DFT results

formula & case & functional & remark & energy of the substituent in the top layer relative to layer 8 (negative if favourable) [eV] & segregation energy from the eighth atomic layer to the second atomic layer (negative if favourable) [eV] & E_seg(8→3) (negative = favourable) [eV] & E_seg, L8 → L4 (negative if favorable) [eV] & E_seg(8→1) with the site's H desorbed as ½ H2 (negative = favourable) [eV] \\
\hline
H-terminated diamond(111) & neutral Al atom on C's site, 0.88 nm² simulation cell & HSE06-D3(BJ)//r2SCAN+rVV10 & r2SCAN+rVV10 missed its lab check; its electronic state is in doubt & -3.28 & -1.48 & -0.97 & -0.10 & -1.66 \\